Calculated properties

| Crystal | Symmetry | Case | Functional | Distance between Mn and its nearest neighbor Te in the +1 charge state [Å] | Manganese displacement from the lattice site in the +1 charge state [Å] | Distance between Mn and its nearest neighbor Te in the 0 charge state [Å] | Manganese displacement from the lattice site in the 0 charge state [Å] |
|---|---|---|---|---|---|---|---|
| cubic CdMg3Te4 | P-43m, cubic | Mn atom occupying a Mg lattice site, chemically ordered alloy | r2SCAN+rVV10 | 2.69 | 0.01 | 2.74 | 0.00 |